| crystal | symmetry | case | functional | remark | result |
|---|---|---|---|---|---|
| Au | Fm-3m | freestanding 1.17-nm-thick (110)-oriented thin film, 8 atomic layers | RPBE on rescaled r2SCAN geometries | not checked against measurements | excess energy over the bulk crystal (0 K) 0.131 eV/atom; excess energy per nominal surface area (0 K) 0.68 J/m² |
| PtAl | P213 | free-standing 1.13 nm thick (111) film, 16 atomic layers, unlike faces with the top one Pt-terminated and cut 0.87 Å above the next Al layer | r2SCAN | not checked against measurements | excess energy over the bulk crystal (0 K) 0.328 eV/atom; excess energy per nominal surface area (0 K) 2.04 J/m² |
| TiSi2 | Fddd | freestanding 0.44-nm-diameter nanowire oriented along the [010] direction, with a the shortest axis and c the longest, 9 atoms per repeat, as Ti3Si6 | RPBE on rescaled r2SCAN geometries | not checked against measurements; partly reconstructed from the ideal cut | excess energy over the bulk crystal (0 K) 1.258 eV/atom; excess energy per nominal surface area (0 K) 1.56 J/m² |
| WC | P-6m2 | freestanding 0.6-nm-diameter nanowire oriented along the [2-1-10] direction, 8 atoms per repeat, as W4C4 | RPBE on rescaled r2SCAN geometries | not checked against measurements | excess energy over the bulk crystal (0 K) 1.537 eV/atom; excess energy per nominal surface area (0 K) 3.51 J/m² |
| RuSi | Pm-3m | freestanding 1.77-nm-thick (111)-oriented thin film, 21 atomic layers, both faces Si-terminated | RPBE on rescaled r2SCAN geometries | not checked against measurements | excess energy over the bulk crystal (0 K, surplus atoms referred to diamond Si) 0.114 eV/atom; excess energy per nominal surface area (0 K, surplus atoms referred to diamond Si) 1.28 J/m² |
| Pt | Fm-3m | free-standing 1.26 nm diameter [110] nanowire, 23 atoms per repeat | RPBE on rescaled PBEsol geometries | not checked against measurements | excess energy over the bulk crystal (0 K) 0.445 eV/atom; excess energy per nominal surface area (0 K) 1.44 J/m² |
| AlIr | Pm-3m | freestanding 0.81-nm-diameter nanowire oriented along the [111] direction, 20 atoms per repeat, as Al10Ir10 | r2SCAN | not checked against measurements | excess energy over the bulk crystal (0 K) 1.101 eV/atom; excess energy per nominal surface area (0 K) 2.67 J/m² |
| Mo | Im-3m | freestanding 0.63-nm-thick (100)-oriented thin film, 4 atomic layers | r2SCAN | not checked against measurements; magnetic here, unlike the bulk, perhaps spuriously | excess energy over the bulk crystal (0 K) 1.071 eV/atom; excess energy per nominal surface area (0 K) 3.45 J/m² |